First-principles data

We ran r2SCAN+U, scaled to measurement on NaCaAlSi2O7 (space group P21) and found that its r2SCAN+U-derived photon energy of Mn(II) emission is 2.05 eV. When Zn2Te3O8 (space group C2/c) is calculated with r2SCAN+U, scaled to measurement, the r2SCAN+U-derived photon energy of Mn(II) emission is 1.69 eV. We ran r2SCAN+U, scaled to measurement on MgAl2GeN4 (space group I-42m) and found that its r2SCAN+U-derived photon energy of Mn(II) emission is 2.28 eV. We ran r2SCAN+U, scaled to measurement on Mg2GaPN4 (space group Pmn21) and found that its r2SCAN+U-derived photon energy of Mn(II) emission is 1.91 eV. When Ca2P2S6 (space group P21/c) is calculated with r2SCAN+U, scaled to measurement, the r2SCAN+U-derived photon energy of Mn(II) emission is 1.63 eV. We ran r2SCAN+U, scaled to measurement on rubidium cadmium trichloride (RbCdCl3) (space group Pnma) and found that its r2SCAN+U-derived photon energy of Mn(II) emission is 1.95 eV. When CaZrGeO5 (space group P-1) is calculated with r2SCAN+U, scaled to measurement, the r2SCAN+U-derived photon energy of Mn(II) emission is 2.00 eV. When clinopyroxene CaZnGe2O6 (space group C2/c) is calculated with r2SCAN+U, scaled to measurement, the r2SCAN+U-derived photon energy of Mn(II) emission is 1.85 eV.